Calculated properties

[r2SCAN] amorphous indium-gallium oxide (1:1 In:Ga), O atom (bonded to 1 In and 2 Ga; 1.96 Å from the defect) at interstitial H (charge +1; as a hydroxyl; nearest metals In at 2.5 Å, In at 2.6 Å, In at 2.7 Å, Ga at 2.8 Å and Ga at 2.8 Å) (remark: not checked against measurements; a learned potential made the glass; includes a lasting rearrangement of the glass; without the cell's charged background, about 0.2 eV higher per unit of positive charge; with the core hole its sign may differ): O 1s XPS binding energy shift (initial-state approximation) referenced to the mean of all O sites in the defect-free film = 0.43 eV, defect-induced initial-state shift in the O 1s binding energy of the same atom = 0.08 eV
[DD-RSH-CAM] ferroelectric lithium metatantalate, Be-on-Ta substitution (remark: a charge may not be stable): (+2/+1) level relative to the valence band maximum = 2.72 eV, (+2/+1) level's depth below the conduction band minimum = 3.82 eV, (+1/0) level relative to the valence band maximum = 2.74 eV, (+1/0) level's depth below the conduction band minimum = 3.80 eV
[r2SCAN+rVV10] ethanethiol adsorbed on clean Ni(100), undissociated, 1.04 molecules/nm² (remark: at best metastable, as a reacted form is lower in r2SCAN+rVV10): d_min(S_ads-Ni_surf) = 2.13 Å, largest S-H bond length change upon adsorption = 0.015 Å, largest S-C bond length change upon adsorption = 0.013 Å
[HSE06 ΔSCF on r2SCAN+rVV10 geometries] F-covered AlN(0001) (3 F per 4 topmost Al), C atom (bonded to H and 2 C; C-C 1.39 Å) of intact adsorbed aniline, θ = 1.00 nm⁻² (remark: not checked against measurements; the slab has an unscreened polarization field; a bond of the surface opens): core-level C 1s binding-energy shift (relative to C bonded to H and 2 C in gaseous aniline, 1.39 and 1.39 Å from its heavy neighbours) = 1.16 eV
[r2SCAN] amorphous In-Ga-Zn oxide (In:Ga:Zn = 1:1:2), In atom (with a share of the trapped electrons; neighbours O at 2.13, 2.18, 2.24 and 2.39 Å; nearest metal Ga at 2.73 Å; 1.68 Å from the defect) at an O vacancy (charge 0; the missing O was bonded to 2 In and 1 Ga; nearest metals Ga at 1.5 Å, In at 1.7 Å, In at 2.2 Å, Ga at 3.3 Å and Ga at 3.5 Å) (remark: not checked against measurements; a learned potential made the glass; with the core hole its sign may differ): In 1s XPS binding energy shift (initial-state approximation) referenced to the mean of all In sites in the defect-free film = 0.27 eV, defect-induced initial-state shift in the In 1s binding energy of the same atom = 0.25 eV
[TASK] C interstitial near the nitrided SiO2–4H-SiC(11-20) interface, 2.3 Å into the 4H-SiC from interface 2, bonded to 1 C + 1 N + 1 Si at charge +2, bonded to 4 Si at charge -1 (remark: one site in one model; the defect moves or rebonds away from this site; its depth differs with its charge; the same calculation in HSE06 missed its lab check): 0/-1 trap level above the valence band edge of 4H-SiC = 2.75 eV
[HSE06 on r2SCAN geometries] a-InGaZnO4 obtained at a quenching rate of 270 K ps⁻¹, O atom (neighbours Ga at 1.86 Å (which has 4 O), Zn at 2.01 Å (4 O), Zn at 2.06 Å (4 O), In at 2.43 Å (4 O); 5.17 Å from the defect) at an O vacancy holding one H (charge 0; as H on metal; the missing O was bonded to 2 In and 2 Zn; nearest metals Zn at 1.7 Å, Zn at 1.8 Å, Ga at 2.7 Å, In at 2.7 Å and Ga at 3.3 Å) (remark: not checked against measurements; a learned potential made the glass; it may ionize in a larger cell; this form is never the stable one in HSE06): one-third of the trace of the ¹⁷O hyperfine tensor = -105 MHz, ¹⁷O HFC tensor principal value of least magnitude = -93.0 MHz, intermediate-magnitude ¹⁷O A-tensor principal component = -93.0 MHz, ¹⁷O hyperfine principal value (largest in magnitude) = -129 MHz
[RPBE//r2SCAN+rVV10] adsorbate-free Si0.5Ge0.5(100)-p(2×2) (buckled dimers), etch step CCl4(g) → CCl2 (near the surface, with no covalent bond to it) + Cl (on 1 Ge) + Cl (on 1 Si) (CCl4 breaking its C-Cl bond), periodic slab with a lateral area of 1.22 nm² (remark: not checked against measurements; one random arrangement of the alloy): reaction energy of the same dissociation, from separated reactants to the lowest product found (bonding may differ from the equation) = -2.27 eV
[HSE06] monoclinic zirconium(IV) oxide [P21/c, #14], complex formed by a Nb-on-Zr substitution and an interstitial H atom, charge +1, spin 1/2, about C1 symmetry, nucleus: Nb with 7 O at 2.05 to 2.21 Å and 1 H at 2.34 Å, part of the defect and with the most spin: ∫(ρ↑ − ρ↓) dV over the atom's Voronoi cell = 0.759 electrons, s-orbital spin population in the atom's PAW sphere = 0.005 electrons, p-orbital spin population in the atom's PAW sphere = 0.007 electrons, atomic d spin population ρd (PAW sphere) = 0.745 electrons
[ωB97M-V//ωB97X-D3(BJ)] the gas-phase oxidative addition IrCp + CH4 → IrH(CH3)Cp (remark: this method missed its lab check on activation energies; DFT didn't confirm the whole path; strong spin-orbit coupling is left out): singlet TS enthalpy at 298 K with respect to the isolated reactants (step 2 of 2) = -45.3 kJ/mol
[LAK with a full core hole on r2SCAN geometries] amorphous In-Ga-Zn oxide (In:Ga:Zn = 1:4:1), O atom (of a hydroxyl; neighbours Ga at 1.91 Å (which has 5 O), In at 2.22 Å (5 O), Ga at 2.30 Å (5 O); H at 1.022 Å; 1.02 Å from the defect) at interstitial H (charge +1; as a hydroxyl; nearest metals Ga at 2.3 Å, In at 2.5 Å, In at 2.5 Å, Ga at 2.6 Å and Ga at 2.8 Å) (remark: such values missed their lab check; a learned potential made the glass): shift in the O K-edge absorption threshold with respect to the same atom without the defect = 1.59 eV, O K-edge absorption centroid shift relative to the same atom without the defect = 0.89 eV
[RPBE-D3//r2SCAN+rVV10] N2H4 adsorption on clean Ia-3 Y2O3(111), undissociated, 0.52 molecules/nm²: ΔE_ads (negative means binding) = -1.30 eV
[HSE06 on r2SCAN geometries] amorphous In-Ga-Zn oxide (In:Ga:Zn = 10:1:1), O atom (bonded to 3 In and 1 Zn; 3.61 Å from the defect) at interstitial H (charge -1; as a hydroxyl; nearest metals In at 2.6 Å, In at 2.6 Å, In at 2.8 Å, In at 2.9 Å and Zn at 2.9 Å) (remark: such values missed their lab check; a learned potential made the glass; metals trap two of the electrons, and in HSE06 such forms are almost never as stable as charge +1; includes a lasting rearrangement of the glass; the sign means little, as η is near 1): oxygen-17 quadrupolar coupling C_Q = -1.69 MHz
[TASK] Ga on Si's site near the interface of amorphous SiO2 on amorphous InGaZnO4 (model 2), z = 1.6 Å into a-SiO2 (z = 0 at interface 1), bonding neighbors: 4 O (remark: one site in one model; shallow levels aren't counted): q for E_VBM ≤ EF ≤ E_CBM in a-InGaZnO4 = -1 e
[RPBE//rev-vdW-DF2] elementary step HCHO* → HCO* + H* on PF3-covered Ru(0001) with 2.9 preadsorbed PF3 per nm², simulation cell of 1.02 nm² in the surface plane (remark: any barrier to entering the layer is left out): saddle-point energy with respect to the gaseous reactant = -0.31 eV
[rev-vdW-DF2//r2SCAN+rVV10] MeOH adsorbed on GaN(10-10), with one NH2 on each top Ga and one H on each top N, undissociated, 1.01 molecules/nm² (remark: not checked against measurements): ΔE_ads (negative means binding) = -0.60 eV
[BEEF-vdW on rev-vdW-DF2 geometries] clean RuAl(110), ordered monolayer of the thiol C6H6S (R-SH → RS* + ½ H2, R = phenyl), 2-molecule cell, 3.19 molecules/nm² (remark: not checked against measurements; r2SCAN+rVV10's magnetism here may be an artefact): work function Φ of the uncoated substrate = 4.91 eV
[PBE0-D3(BJ)//ωB97X-D3(BJ)] gas-phase dissociative electron attachment e⁻ + Ga(OH)(Me-amd)2 → Ga(OH)(Me-amd)⁻ + Me-amd, Me-amd: N,N'-dimethylacetamidinato (remark: not checked against measurements): thermodynamic threshold (T = 0 K) = 2.37 eV
[RPBE on r2SCAN geometries] titanium diboride [P6/mmm, #191], interstitial Li atom (remark: not checked against measurements; may not be converged with the cell's size): solution energy of Li relative to bulk Li = 6.27 eV
[rev-vdW-DF2] bare rutile SnO2(110), ordered monolayer of the alcohol C8H18O (R-OH → RO* + H*, R = octyl, H* on a surface anion), 1-molecule cell, 2.33 molecules/nm² (remark: this kind of calculation missed its lab check; sensitive to the slab's thickness): monolayer thickness (top atom of the uncoated surface to top atom of the molecules, excluding H) = 4.9 Å
[RPBE on r2SCAN geometries] hafnium metal [P63/mmc, #194], Pd(i) diffusion (remark: not checked against measurements): dissolution energy of Pd at the rate-limiting saddle point (reference: bulk palladium) = 1.76 eV
[HSE06] oxygen vacancy (V_O) close to the interface between amorphous HfO2 and amorphous In2O3, z = 5.4 Å into a-HfO2 (z = 0 at interface 1), bonding neighbors: 2 Hf (remark: one site in one model; one charge is only metastable; a nearby site is lower; a lower state of another sort isn't counted; not converged with the cell's size; a lower structure may be missing; this method missed its lab check; includes rebonding): unrelaxed trap level (+1 → +2, initial-state geometry) above the valence band top of amorphous In2O3 = 0.93 eV, relaxation energy after the vertical transition from charge +1 to +2 = 2.75 eV, ΔQ = (Σ mi ΔR_i²)^½ between charge states +2 and +1 = 21.3 amu^½ Å
[HISS] substitutional gallium (Ga_Hf) near the interface in an amorphous HfO2-on-InGaZn4O7 stack, both layers amorphous, 6.0 Å into the amorphous HfO2 from interface 2, at a site bonded to 6 O, Fermi level at the VBM of amorphous InGaZn4O7, against α-Ga and hcp Hf (remark: one site in one model; a charge may be bound only by the small cell; a hybrid's energy for a metal is a doubtful reference; not checked against measurements): formation energy, charge state 0 = 7.44 eV
[r2SCAN+rVV10] α-cristobalite SiO2(101) with a single-silanol density of 4.9 nm⁻², gain peak (mostly the O-H stretch of weakly hydrogen-bonded OH bonded to Si; the lower in wavenumber of 2 such) in the infrared difference spectrum (after less before, reacting groups only, field normal to the surface, 20 cm-1 line width) of the step O-SiMe3* + [AlMe2(OiPr)]2 → O-Al2Me3(OiPr)2* + SiMe4 (earlier: SiMe3(NMe2) binds at O-H and loses NMe2 as HNMe2), lateral cell size 1.6 nm² (remark: such values missed their lab check in r2SCAN+rVV10; the product may have lower forms): vibrational frequency in the harmonic approximation = 3712 cm⁻¹
[RPBE//rev-vdW-DF2] H2O2 adsorbed on Rh(111) precovered with 1.9 acac per nm², 1.57 nm² cell, acac: acetylacetonate (remark: the same calculation in rev-vdW-DF2 missed its lab check on clean surfaces; an adsorbed state may be short-lived): binding energy to the surface (negative if bound) = -0.21 eV
[r2SCAN+rVV10] amorphous SiBCN with 8 at.% H (Si28B24N54C8H10 model), reaction B-C + CH3OH → B-OCH3 + H-C of one molecule with one B-C bond, cleavage of one 1.65 Å bond selected for a low-lying TS, attacked B coordinated to 2 N and 1 C, departing C to 3 B and 1 Si at 103°, 113° and 117° relative to the cleaved bond (remark: barely checked against measurements; the glass is a bond-switching model; this glass's gap and easiest reactions may be those of defects; probably about 0.2 eV too low, to judge by coupled cluster on molecules): transition-state energy relative to the gas-phase molecule and pristine glass = 0.82 eV, reaction barrier measured from the molecule's most stable state beside the bond = 1.56 eV
[PBEsol] As at the Σ17 (530)[001] STGB in bcc Mo, A = 0.87 nm² per solute (remark: only its sign in r2SCAN was checked against measurements): solute-induced change in the work of separation per solute atom in the Rice-Wang model, solute staying where cleavage leaves it (negative = embrittling) = -1.81 eV
[PBE0-D3(BJ)//ωB97X-D3(BJ)] gas-phase ligand-exchange reaction RhCl(CO)2 + In(CH3)3 → Rh(CH3)(CO)2 + In(CH3)2Cl (remark: not checked against measurements): H(products) − H(reactants) at 298 K = -24.0 kJ/mol
[RPBE//rev-vdW-DF2] the reaction Cu(hfac)2* → Cu(CF3C(O)CC(CF3)O)(hfac)* + H* on Al-terminated θ-CuAl2(001) precovered with 2.7 C2H5 per nm², 1.83 nm² cell, hfac: hexafluoroacetylacetonate (remark: the surface itself rearranges; a lower path, on which other bonds change too, may exist; it binds differently on the clean surface; further bonds break past the saddle): ΔETS relative to the clean surface (gas-phase reference for both) = 2.45 eV
[CCSD(T)//ωB97X-D3(BJ)] gaseous FeF(CO)3, name: tricarbonylfluoroiron (remark: not checked against measurements): vertical detachment energy of the anion = 2.86 eV
[CCSD(T)//ωB97X-D3(BJ)] gas-phase proton-transfer reaction SiH2Cl2 + HBr → SiHBrCl2 + H2 (remark: the same calculation in ωB97M-V missed its lab check on activation energies; its basis overbinds saddles with such heavy atoms, so the barrier is probably too low): enthalpy of activation at 298 K (singlet pathway, from separated reactants) = 159.4 kJ/mol
[ωB97X-D3(BJ)] gas-phase reaction of ZrCl4 with (CH3)2NNH2 to form Zr(CH3N(CH3)NH)Cl3 by proton transfer and HCl elimination: r(Zr–N) for the bond formed in the first product = 1.99 Å, MBO of the newly formed Zr–N bond in product 1 = 1.28, Hirshfeld atomic charge of zirconium in product 1 = 0.60 e, distance between the newly bonded H and Cl atoms in the second product = 1.28 Å, H-Cl Mayer BO (bond formed, product 2) = 0.99